Computed values

rev-vdW-DF2 gives an ordered monolayer of the phosphonic acid C12H27O3P (R-PO(OH)2 → RPO3H* + ½ H2, R = dodecyl) on clean Pt(111) (Γ = 5 molecules nm⁻², 1/cell) (remark: this kind of calculation missed its lab check; such changes were mostly too negative; includes a rearrangement of the surface) a work function shift ΔΦ on coating of -2.36 eV.
LDA gives bilayer WSSe with the S–S interface (Se–W–S/S–W–Se) and AbA BcB stacking (compressive normal stress of 8 GPa across the layers, letters run bottom to top, capital letters denote anions) (remark: not checked against measurements) a calculated band gap of 0.51 eV.
HSE06 predicts that Zn at the Al position paired with Li at the Al position (Zn_Al–Li_Al) in w-aluminium nitride (charge 0, spin 3/2, about Cs symmetry, nucleus: Al with 4 N at 1.87 to 1.89 Å, 1.89 Å from the atom with the most spin, mean of 2 alike, the lower in isotropic coupling's size of 2 such) has an e²qQ/h of ²⁷Al of 4.06 MHz, an asymmetry of the EFG tensor of 0.57, an integrated spin magnetization in the atom's Voronoi volume of -0.002 electrons, a l = 0 projected spin population in the atom's PAW sphere of -0.003 electrons, a local p-channel spin population (PAW-sphere projection) of -0.005 electrons and a d contribution to the site's PAW-sphere spin magnetisation of 0.004 electrons.
RPBE predicts that substitutional W on the Co site at the coincidence-site interface of Si-terminated CoSi2(111) and N-terminated WC-structured TaN(0001) (A = 0.86 nm² per solute, coincidence lattice of 7:12 surface meshes, azimuthal rotation 10.9°, TaN strained by -2.2% and -2.2%) (remark: the same calculation in r2SCAN missed its lab check; an idealized interface, with no sites tried inside the TaN; a lower structure may exist; the clean interface may be only metastable; the conductor would break within itself first; the fracture surfaces are metastable) has a Rice-Wang change in work of separation per solute atom, solute on the TaN fracture surface (negative if embrittling) of 0.87 eV.
HSE06 on r2SCAN geometries predicts that an O atom (neighbours Ga at 1.90 Å (which has 3 O), In at 2.21 Å (6 O), In at 2.23 Å (5 O), Zn at 2.35 Å (4 O); 2.82 Å from the defect) at an O vacancy holding one H (charge 0; as H on metal; the missing O was bonded to 2 In, 1 Ga and 1 Zn; nearest metals In at 1.9 Å, In at 2.5 Å, Zn at 2.6 Å, Ga at 2.9 Å and Zn at 3.4 Å) in low-density amorphous InGaZnO4 (4.75 g/cm³) (remark: not checked against measurements; a learned potential made the glass; it may ionize in a larger cell; this form is never the stable one in HSE06) has a ¹⁷O a_iso of -117 MHz, a smallest-magnitude principal component of the oxygen-17 hyperfine interaction of -105 MHz, a ¹⁷O hyperfine principal value (intermediate in magnitude) of -105 MHz and a largest-magnitude principal value of the ¹⁷O hyperfine tensor of -142 MHz.
r2SCAN+rVV10 predicts that the reaction SnH4(g) → SnH3* + H* (dissociative adsorption; SnH3 goes to the Ge rest atom and H to the Ge adatom) at an adatom and the nearest rest atom (bare Ge and bare Ge) on clean (111) surface of germanium in its 2×2 adatom reconstruction (1.66 nm² supercell) (remark: not checked against measurements) has an E_ads before reaction (negative = bound) of -0.31 eV and a reaction energy relative to the separated reactants of -1.30 eV.
rev-vdW-DF2 gives CNH2 adsorbed on Mo/Si-terminated tetragonal MoSi2(110) a d_min(C–Si), adsorbate C to surface Si of 1.85 Å, a d_min(C–Mo), adsorbate C to surface Mo of 2.28 Å, a d_min(N–Mo), adsorbate N to surface Mo of 2.34 Å, a C-N bond length of the adsorbed species of 1.44 Å and a N-H bond length of the adsorbed species of 1.02 Å.
r2SCAN gives interstitial-type O defect near the interface of an orthorhombic Hf0.5Zr0.5O2(100) layer on non-crystalline Al2O3 (amorphous Al2O3 layer, 4.1 Å away from interface 1, bonded to 3 aluminum atom(s) when the charge is 0 and 3 when it is -2) (remark: one site in one model; a metastable level in HSE06; the defect moves or rebonds away from this site; its depth differs with its charge; the same calculation in HSE06 missed its lab check) a defect charge transition energy (0/-1) above the valence band edge of orthorhombic Hf0.5Zr0.5O2 of 1.81 eV.
HISS gives interstitial H near the SiO2/GaN(1-100) interface (host a-SiO2, depth from interface 1: 2.1 Å, bonded neighbors: 1 O at q = +1, 1 Ga at q = -1) (remark: one site in one model; shallow levels aren't counted; its depth differs with its charge) an energetically favoured charge state with EF at the top of the GaN valence band of 1 e and a stable charge state at the CBM of GaN of -1 e.
LAK with a full core hole on r2SCAN geometries predicts that an O atom (of a hydroxyl; neighbours Zn at 1.99 Å (which has 4 O), Zn at 2.07 Å (4 O), In at 2.17 Å (5 O); H at 1.022 Å; 1.02 Å from the defect) at interstitial H (charge +1; as a hydroxyl; nearest metals Zn at 2.4 Å, Zn at 2.5 Å, Zn at 2.5 Å, Zn at 2.6 Å and In at 2.7 Å) in amorphous In-Zn mixed oxide with a molar In-to-Zn ratio of 1:5 (smeared by 1 eV, energy axis anchored to the peak position measured for ZnO) (remark: such values missed their lab check; a learned potential made the glass) has an onset energy of the oxygen K-edge NEXAFS spectrum at the 0.25 Mb level of 533.15 eV, a centroid energy of the O K-edge absorption spectrum between 528 and 548 eV of 539.80 eV, an energy of the 1st of 3 peaks in the oxygen K-edge X-ray absorption spectrum of 535.1 eV, a hν at the 2nd of 3 O K-edge absorption maxima of 539.6 eV and an E_peak (O K-edge absorption, peak 3 of 3) of 545.2 eV.
r2SCAN gives the As vacancy paired with a Ga-on-As antisite defect (V_As–Ga_As) in zinc-blende gallium monoarsenide (space group F-43m, cubic) (in the q = -1 charge state) (remark: such values missed their lab check, which had only other elements; one k-point can split like atoms by about 0.3 eV) a defect-induced change in the 2p binding energy of one gallium atom 1.6 Å from the center of the defect (initial-state model, relative to the perfect crystal) of -0.46 eV, a defect-induced change in the 2p binding energy of one gallium atom 2.0 Å from the center of the defect (initial-state model, relative to the perfect crystal) of -2.07 eV, a defect-induced change in the 2p binding energy of one gallium atom 3.0 Å from the center of the defect (initial-state model, relative to the perfect crystal) of 0.29 eV, an initial-state Ga 2p BE shift vs. pristine bulk (one atom at 3.1 Å from the defect center, lower-valued of 2 distinct environments there) of -1.02 eV, an initial-state ΔEB(Ga 2p) w.r.t. perfect crystal (one atom at r = 3.1 Å from defect center, higher-valued of 2 site types at this r) of -0.91 eV and a defect-induced change in the 2p binding energy of one gallium atom 3.5 Å from the center of the defect (initial-state model, relative to the perfect crystal) of 0.52 eV.
r2SCAN ΔSCF predicts that a Zn atom (neighbours O at 1.92, 2.01 and 2.02 Å; H at 1.74 Å; nearest metal Zn at 2.60 Å; 1.74 Å from the defect) at an O vacancy holding one H (charge -1; as H on metal; the missing O was bonded to 1 Ga and 3 Zn; nearest metals Zn at 1.3 Å, Ga at 1.7 Å, Zn at 2.0 Å, Zn at 2.1 Å and Zn at 3.2 Å) in amorphous Ga-Zn mixed oxide with a molar Ga-to-Zn ratio of 1:2 (remark: not checked against measurements; a learned potential made the glass; it may ionize in a larger cell; metals trap two of the electrons, and in HSE06 such forms are almost never as stable as charge +1; without the cell's charged background, about 0.2 eV higher per unit of positive charge) has a core-electron binding energy shift ΔCEBE of Zn 2p from the Zn mean in the defect-free film of -0.14 eV.